{"formula": "rock-salt ZrN", "xc": "DFT (PBE)", "a [Å]": 4.594, "calculated density [g cm⁻³]": 7.208, "average nearest-neighbor distance [Å]": 2.297, "average nearest-neighbor distance around Zr (CN = 6) [Å]": 2.297, "measured": "a = 4.577 Å (fcc), density 7.09 g/cm³ (cubic, 298 K)"}